| Formula | Symmetry | System | Theory | Remark | Lattice thermal conductivity at 300 K (with only the defect's mass change) [W/(m K)] |
|---|---|---|---|---|---|
| 4H-silicon carbide | P63mc | Si-site K, 4H polytype, quasi-cubic (k) Si site, charge +1, 2 unpaired electrons, no free-carrier scattering, 1e20 defects/cm³, averaged over directions | PBEsol (partly with r2SCAN force constants) + T-matrix and Boltzmann transport | the same calculation in r2SCAN missed its lab check on dopants that give free carriers; leaves out scattering by the defect's spin or reorientation; from a small supercell, whose images affect the defect strongly | 376 |